Simulation summary

formula, symmetry, system, functional, remark, result, experimental value
Ni2Sc2N3Cl3, No. 187, -, r2SCAN meta-GGA, -, largest local spin magnetic moment μ_spin 1.570 Bohr magnetons, -
LiCo3Al2O8, R3m, -, PBE+U, -, largest local spin magnetic moment μ_spin 0.000 Bohr magnetons, -
ordered Cd0.5Zn0.5MnTe2, No. 8, +1% (001) biaxial strain, DFT (PBE), -, largest local spin magnetic moment μ_spin 4.806 Bohr magnetons, -
Al2CoO4, No. 227, -, r2SCAN meta-GGA, -, largest local spin magnetic moment μ_spin 2.432 Bohr magnetons, "ordered moment 1.9 μB (spinel, for Co, collinear, along [001])"
NiPbK2As2, No. 64, -, DFT (PBE), -, largest local spin magnetic moment μ_spin 0.000 Bohr magnetons, -
Li2CoMn3O8, C2/m, -, PBE+U, -, largest local spin magnetic moment μ_spin 3.870 Bohr magnetons, -
Mn4Bi2O11, No. 12, -, r2SCAN meta-GGA, -, largest local spin magnetic moment μ_spin 2.810 Bohr magnetons, -
CrAgLa4O8, No. 65, -, r2SCAN meta-GGA, -, largest local spin magnetic moment μ_spin 2.790 Bohr magnetons, -
Zn2Co2Ca3P4, No. 164, -, DFT (PBE), -, largest local spin magnetic moment μ_spin 0.390 Bohr magnetons, -
Mn2In2Ca4O11, No. 123, -, r2SCAN meta-GGA, not the ground state, largest local spin magnetic moment μ_spin 2.383 Bohr magnetons, -
FeCoF4, No. 65, -, LAK, -, largest local spin magnetic moment μ_spin 3.733 Bohr magnetons, -
InMo4Se8, No. 216, uniaxial strain ∥ [110]: -1.5%, DFT (PBE), "doubtful: the cells may differ in a second way, such as a distortion that only some of them made, so their differences needn't come from the stated change", largest local spin magnetic moment μ_spin 0.169 Bohr magnetons, -
NiFeO2, No. 12, uniaxial strain ∥ [010]: -1%, DFT (PBEsol), -, largest local spin magnetic moment μ_spin 3.296 Bohr magnetons; elastic strain energy 0.265 meV atom⁻¹; σ_uniaxial (tensile > 0) -1.285 GPa, -
Ni6HfGe4Si2, No. 191, -, DFT (PBE), -, largest local spin magnetic moment μ_spin 0.000 Bohr magnetons, -
FeCs3F6, No. 225, -, HSE06 hybrid DFT, -, largest local spin magnetic moment μ_spin 4.152 Bohr magnetons, -
ordered Sr0.5Ca0.5MnO3, No. 225, at the lattice parameters of SrCaTi2O6, DFT (PBE), -, largest local spin magnetic moment μ_spin 2.565 Bohr magnetons, -